Simulation summary

Rb6AlSb3 in P21/m by HSE06 + spin-orbit coupling -> largest principal value of the undoped σ/τ tensor at 600 K 0.0010 ×10¹⁸ per Ω m s, largest principal value of the undoped σ/τ tensor at 900 K 0.033 ×10¹⁸ per Ω m s, undoped σ/τ along the second-best conducting axis at 600 K 0.00098 ×10¹⁸ per Ω m s, undoped σ/τ along the second-best conducting axis at 900 K 0.030 ×10¹⁸ per Ω m s, undoped σ/τ along the least conducting axis at 600 K 0.00051 ×10¹⁸ per Ω m s, undoped σ/τ along the least conducting axis at 900 K 0.015 ×10¹⁸ per Ω m s
MgTiF6 in R-3, no. 148, at 600 K by DFT-r2SCAN -> cubic-to-harmonic force ratio in percent at classical thermal displacements 25, percent 4-phonon contribution to τ⁻¹ of heat-carrying phonons 31, off-diagonal contribution to lattice thermal conductivity in percent 31
SiAsTe3 in R-3, holes by r2SCAN + spin-orbit coupling (remark: The undoped crystal's own electrons and holes change the coefficient by 10 μV/K or more up to 10¹⁸ per cm³ at 600 K and up to 10¹⁹ at 900 K, and the second set's often at heavier doping and lower temperature too. Those values hang on the gap, and on giving electrons and holes the same relaxation time. r2SCAN usually makes a gap too narrow. HSE06 gives these bands a gap of 0.89 eV) -> S at carrier concentration 1e+18 cm⁻³ and T = 300 K 548 μV K⁻¹, S at carrier concentration 1e+19 cm⁻³ and T = 300 K 350 μV K⁻¹, S at carrier concentration 1e+20 cm⁻³ and T = 300 K 156 μV K⁻¹, S at carrier concentration 1e+21 cm⁻³ and T = 300 K 34 μV K⁻¹
KCuO in I4/mmm, no. 139, hole-type charge carriers by r2SCAN + spin-orbit coupling (remark: The undoped crystal's own electrons and holes change the coefficient by 10 μV/K or more up to 10¹⁸ per cm³ at 900 K, and the second set's often at heavier doping and lower temperature too. Those values hang on the gap, and on giving electrons and holes the same relaxation time. r2SCAN usually makes a gap too narrow; The holes are so heavy that they may hop rather than move in bands, which the calculation assumes) -> S at carrier concentration 1e+18 cm⁻³ and T = 300 K 721 μV K⁻¹, S at carrier concentration 1e+19 cm⁻³ and T = 300 K 522 μV K⁻¹, S at carrier concentration 1e+20 cm⁻³ and T = 300 K 324 μV K⁻¹, S at carrier concentration 1e+21 cm⁻³ and T = 300 K 128 μV K⁻¹
SrInAs in Pnma by HSE06 + spin-orbit coupling -> intrinsic c-axis conductivity normalised by the relaxation time τ at room temperature 26 ×10¹⁸ per Ω m s, intrinsic c-axis conductivity normalised by the relaxation time τ at 600 K 29 ×10¹⁸ per Ω m s, intrinsic c-axis conductivity normalised by the relaxation time τ at 900 K 33 ×10¹⁸ per Ω m s
RbCa(CO3)F in P-62m, no. 189 by DFT-r2SCAN -> calculated band gap 5.0 eV
AsP3 in Cm, at 300 K by r2SCAN+rVV10 -> median phonon mean free path for heat conduction 73 nm, median group velocity of heat-carrying phonons 3.0 km/s, median lifetime of heat-carrying phonons 22 ps
LaRuSi in P4/nmm, no. 129 by DFT-r2SCAN -> maximum phonon energy 45 meV
Ba2ZnSbP in P21/m, electrons by r2SCAN + spin-orbit coupling (remark: The undoped crystal's own electrons and holes change the coefficient by 10 μV/K or more up to 10¹⁸ per cm³ at 600 K and up to 10¹⁹ at 900 K, and the second set's often at heavier doping and lower temperature too. Those values, of which some even have their sign reversed, hang on the gap, and on giving electrons and holes the same relaxation time. r2SCAN usually makes a gap too narrow. HSE06 gives these bands a gap of 0.92 eV) -> S at carrier concentration 1e+18 cm⁻³ and T = 300 K -575 μV K⁻¹, S at carrier concentration 1e+19 cm⁻³ and T = 300 K -377 μV K⁻¹, S at carrier concentration 1e+20 cm⁻³ and T = 300 K -190 μV K⁻¹, S at carrier concentration 1e+21 cm⁻³ and T = 300 K -52 μV K⁻¹
Ag9GaS6 in P1, no. 1 by HSE06 + spin-orbit coupling -> Seebeck coefficient S of the undoped material in its most conductive direction at 600 K -611 μV K⁻¹, Seebeck coefficient S of the undoped material in its most conductive direction at 900 K -432 μV K⁻¹, undoped Seebeck coefficient along the second-best conducting direction at 600 K -581 μV K⁻¹, undoped Seebeck coefficient along the second-best conducting direction at 900 K -406 μV K⁻¹, intrinsic thermopower along the third most conductive direction at 600 K -585 μV K⁻¹, intrinsic thermopower along the third most conductive direction at 900 K -405 μV K⁻¹
Y4SnTe4 in C2/m, no. 12 by r2SCAN + spin-orbit coupling (remark: The undoped crystal's own electrons and holes change the coefficient by 10 μV/K or more up to 10²⁰ per cm³ at 300 K, up to 10²⁰ at 600 K and up to 10²⁰ at 900 K, and the second set's often at heavier doping and lower temperature too. Those values, of which some even have their sign reversed, hang on the overlap, and on giving electrons and holes the same relaxation time. r2SCAN can close a real gap. HSE06 gives these bands no gap) -> Seebeck coefficient S of the undoped material in its most conductive direction at room temperature -26 μV K⁻¹, Seebeck coefficient S of the undoped material in its most conductive direction at 600 K -34 μV K⁻¹, Seebeck coefficient S of the undoped material in its most conductive direction at 900 K -33 μV K⁻¹, undoped Seebeck coefficient along the second-best conducting direction at room temperature -37 μV K⁻¹, undoped Seebeck coefficient along the second-best conducting direction at 600 K -56 μV K⁻¹, undoped Seebeck coefficient along the second-best conducting direction at 900 K -69 μV K⁻¹
rock-salt MnN in Fm-3m, at 600 K by DFT-r2SCAN (remark: metallic, and in good metals electrons carry most of the heat; the lattice part leaves out scattering by electrons, so may be too high) -> phonon thermal conductivity (κ_ph) 12 W m⁻¹ K⁻¹, κ_L (isotopically pure) 12 W m⁻¹ K⁻¹, lattice thermal conductivity at a grain size of 100 nm 8.9 W m⁻¹ K⁻¹, lattice component of thermal diffusivity 2.8 mm²/s, isochoric heat capacity Cv 4.27 MJ/(m³ K), anharmonic phonon line width in % of frequency (heat-capacity-weighted average) 3.3
MgGa2S4 in I-4, no. 82 by DFT-r2SCAN -> ε_inf 4.83, lattice contribution to the permittivity ε_latt 2.91, refractive index (RI) 2.20, Δn 0.054, normal-incidence reflectance below the band gap 0.140, electronic polarizability 20.8 Å³ per formula unit
Li2SiO3 in Cmc21, no. 36, hole-type charge carriers by HSE06 + spin-orbit coupling -> S at carrier concentration 1e+18 cm⁻³ and T = 600 K 784 μV K⁻¹, S at carrier concentration 1e+19 cm⁻³ and T = 600 K 585 μV K⁻¹, S at carrier concentration 1e+20 cm⁻³ and T = 600 K 388 μV K⁻¹, S at carrier concentration 1e+21 cm⁻³ and T = 600 K 200 μV K⁻¹
AuCrSe4 in P2/m, no. 10, at 600 K by DFT-r2SCAN -> median phonon mean free path for heat conduction 29 nm, median group velocity of heat-carrying phonons 1.8 km/s, median lifetime of heat-carrying phonons 16 ps
La2OS2 in P21/c by DFT-r2SCAN -> ε_inf 5.74, lattice contribution to the permittivity ε_latt 13.4, refractive index (RI) 2.40, Δn 0.067, normal-incidence reflectance below the band gap 0.169, electronic polarizability 16.7 Å³ per formula unit